Calculated properties

formula & system & functional & remark & areal density of contacts from the film's O to the electrode's Fe [per nm²] & shortest length of contacts from the film's O to the electrode's Fe [Å] & mean length of contacts from the film's O to the electrode's Fe [Å] & areal density of contacts from the film's Ti to the electrode's Fe [per nm²] & shortest length of contacts from the film's Ti to the electrode's Fe [Å] & mean length of contacts from the film's Ti to the electrode's Fe [Å] \\
\hline
ferroelectric t-BaTiO₃(001) (P4mm) between (001)-oriented iron plates with no voltage across them & 16 cation planes thick, ending in TiO2 below and BaO above, bcc Fe strained to fit the film, abrupt single-domain model, polarized away from the top interface, at the interface that the polarization points toward & r2SCAN+rVV10 & not checked against measurements & 12.7 & 1.93 & 1.93 & 31.8 & 2.73 & 2.84 \\